Ca/Ti co-substituted GaN in the layered hexagonal phase, kept flat, with cation-site fractions of 8.33% and 8.33%, respectively, epitaxial constraint: wurtzite-phase (0001), biaxial strain +2%, single quasirandom configuration, Ga₄₀Ca₄Ti₄N₄₈ by DFT (LDA) (remark: not checked against measurements) => lattice constant a 3.276 Å, lattice constant c 4.729 Å
low-k OSG hydrolysis in water with H₃PO₄ assisting (cluster Si(CH₃)₃-OH, Si-O bond broken), with 3 extra explicit water molecules and 1 M etchant, via an associative route by LC-ωPBE-D3(BJ)/SMD//B3LYP-D4 (remark: this method missed its lab check) => Gibbs energy barrier at 25 °C (largest rise from the reactants or any minimum reached first) 78.4 kJ/mol, log10 of the Eyring rate per bond in s⁻¹ (25 °C, 1 mol/L of etchant) -0.9
reaction (CH₃)₂NNH₂* → N(CH₃)₂* + NH₂* on Ru(0001) precovered with 2.5 acac per nm², 1.59 nm² cell, acac: acetylacetonate by rev-vdW-DF2 => N-N distance in the transition state (breaking bond) 1.92 Å, magnitude of the transition state's imaginary frequency (rigid slab) 368 cm-1, net Bader charge on the adsorbate in the transition state -0.06 e, zero-point correction to the forward barrier -0.10 eV
GaAl3P4 (P-43m), Si on Ga's site, an ordered alloy, with the pure elements as reservoirs by r²SCAN with HSE06 band edges (remark: not checked against measurements) => formation energy with Fermi level in mid gap 0.66 eV, most stable charge with Fermi level in mid gap 1 e